single-silanol-terminated (101) surface of α-cristobalite SiO₂ with a hydroxyl density of 4.9 nm⁻², etch step (*O)2SiF2 + COF2(g) → (*O)SiF3 + *OCOF (COF2 breaking the Si-O back bond; once the site has reacted with 1 HF), 1.63 nm² surface cell by r2SCAN+rVV10 (remark: charges from the smooth valence density) -> total QTAIM charge of the gas-derived atoms at the transition state -0.27 e, net Bader charge on the atoms originating from the gas, with the products adsorbed -0.30 e